Calculated properties

Hf3Ti5Si8 [Pm], biaxially strained by +1.5% in the (001) plane; DFT-PBE (remark: doubtful: the average over energy may be far from the value at the Fermi level itself, and can even change the other way); density of states N(E) averaged over approximately E_F ± 0.4 eV: 0.407 states/eV per atom
LaAl2P [P6222]; revTPSS; density of states N(E) averaged over approximately E_F ± 0.4 eV: 0.573 states/eV per atom
filled skutterudite LaFe4P12; DFT-r2SCAN (remark: doubtful); density of states N(E) averaged over approximately E_F ± 0.4 eV: 0.282 states/eV per atom
WNbSi4 [Cmme]; DFT (LDA); density of states N(E) averaged over approximately E_F ± 0.4 eV: 0.258 states/eV per atom
TaW2MoSe8 [Pmm2]; DFT (LDA); density of states N(E) averaged over approximately E_F ± 0.4 eV: 0.337 states/eV per atom
SnSi2 [P3m1], on the lattice of GeSi2; DFT (LDA); density of states N(E) averaged over approximately E_F ± 0.4 eV: 0.110 states/eV per atom
TiV2W3N6 [Imm2]; DFT-r2SCAN; density of states N(E) averaged over approximately E_F ± 0.4 eV: 0.357 states/eV per atom
MnNi3Al2 [I4/mmm], I4/mmm ordering, 67% unlike pairs; DFT-PBEsol; density of states N(E) averaged over approximately E_F ± 0.4 eV: 0.598 states/eV per atom; spin polarisation in the vicinity of the Fermi level: -22.41 %; highest spin moment of any atom: 3.256 μB; ΔE relative to the P4/mmm configuration: -34.72 meV/atom